Q: What does PBEsol ΔSCF on r2SCAN geometries give for the Y_Hf-Al_Zr associate in HfZrO4 (Pc, monoclinic) (polar orthorhombic phase, Hf and Zr in alternate (001) planes, charge 0, atom: Y with 8 O at 2.18 to 3.01 Å, part of the defect) (remark: such values missed their lab check, which had only other elements)?
A: The Y 3d core-level binding energy shift relative to substitutional Y on the Hf site in charge state -1 is 0.33 eV.

Task: estimate the PBEsol ΔSCF on r2SCAN geometries result for the H_i-Y_Al associate in AlN (charge +1, atom: Y with 5 N at 2.15 to 2.88 Å, part of the defect) (remark: such values missed their lab check, which had only other elements).
Answer: Y 3d core-level binding energy shift relative to substitutional Y on the Al site in charge state 0 1.04 eV